DFT results

We ran DFT (PBEsol) on AsTe [Fm3̄m] ([001]–[110] shear strain: +1.2%) and found that its DOS near E_F (about ±0.2 eV) is 0.496 states/eV per atom and its mean Fermi velocity ⟨v_F⟩ is 15.75 10⁵ m/s.
When Al₃SiCP₂N [Pm] (ordered Pm structure with 46% unlike-atom pairs) is calculated with WC, the DOS near E_F (about ±0.4 eV) is 0.055 states/eV per atom.